With PET-OMat-S (machine-learned potential), we obtain for a (0 1 0)-oriented Ir2MnTe6 surface (space group C2/m) (film thickness 4.0 Å) a surface energy per unit area of 0.56 J/m2.
Calculations on Nb_Ti in BaSrTiSe4 (space group P2_1/m) (1 of 4 replaced) with r2SCAN+D3(BJ) yield a calculated widest DOS gap near the Fermi level EF of 1.545 eV and a calculated ε(lowest unoccupied) − ε(highest occupied) of 0.401 eV.
Calculations on Zn_Ga (site 1 of 2) in SrGa4O7 (space group C2/c) (1 of 8 replaced) with PBE0 yield a calculated widest DOS gap near the Fermi level EF of 2.633 eV, a calculated ε(lowest unoccupied) − ε(highest occupied) of 1.463 eV, a total spin moment ms of the cell of 1 μ_B and a maximum local spin moment of 0.657 μ_B.
With PET-MAD-S 1.6 (machine-learned potential), we obtain for Sc_Zn⁰ in ScRhNiZn (space group F-43m) (pure-element reservoirs, 32-atom supercell) a formation enthalpy of -0.39 eV.
With r2SCAN+rVV10, we obtain for Hg_Cu in delafossite YCuO2 (space group R-3m) (1 of 7 replaced) a total spin moment ms of the cell of 1 μ_B and a maximum local spin moment of 0.197 μ_B.
With PET-OMat-S (machine-learned potential), we obtain for TaIr2 (space group I41/amd) a shear modulus (VRH average) of 135.4 GPa, an aggregate Young's modulus Y (VRH) of 351.7 GPa, an elastic stiffness coefficient c11 of 451.1 GPa, an elastic stiffness coefficient c12 of 242.9 GPa, an elastic stiffness coefficient c13 of 193.8 GPa and an elastic stiffness coefficient c33 of 453.9 GPa.
Calculations on Cs2AgPbCl6 (space group Fm-3m) with DFT (LDA) yield an atomic volume of 28.3 Å^3/atom.
Calculations on SrIrO4 (space group C2/c) with DFT-r2SCAN yield a calculated energy gap of 0.00 eV.
With DFT-HSE06, we obtain for Zr2Co2Sn (space group P4/mbm) (remark: doubtful: it includes the strain energy of another functional's geometry) an E_form of -0.24 eV per atom.
Calculations on a (1 0 0)-oriented SrAgZnSi2 surface (space group I-4m2) (film thickness 8.5 Å) with DFT-r2SCAN yield a vacuum work function of 3.60 eV.
With DFT-PBEsol, we obtain for Lu_Yb in YbHg (space group Pm-3m) (1 of 16 replaced) (remark: doubtful: the average over energy may be far from the value at the Fermi level itself, and can even change the other way) a mean density of states in a window of roughly ±0.4 eV centred on EF of 4.986 states/eV per atom.
Calculations on a (1 0 0)-oriented Pb2HgS3 surface (space group C2/m) (film thickness 6.0 Å) with SCAN+rVV10 yield an electron affinity χ of 4.35 eV.
With r2SCAN+D3(BJ)-ATM, we obtain for V_Nb⁰ in TaNb4Cu4Si4 (space group I4/m) (pure-element reservoirs, 26-atom supercell) a formation enthalpy of 3.90 eV.
Calculations on a neutral Hf vacancy (site 2 of 4) in Hf4NbCN4 (space group R3m) (30-atom cell, from the pure elements) with r2SCAN+SOC (remark: doubtful: it includes the strain energy of another functional's geometry) yield a formation enthalpy of 3.28 eV.
With DFT-PBEsol, we obtain for a (1 0 0)-oriented Sr8Ca surface (space group I4/mmm) (film thickness 12.4 Å) a vacuum work function of 2.60 eV.
Calculations on MgFeF4 (space group C2/c) with DFT-HSE06 yield a maximum local spin moment of 3.603 μ_B.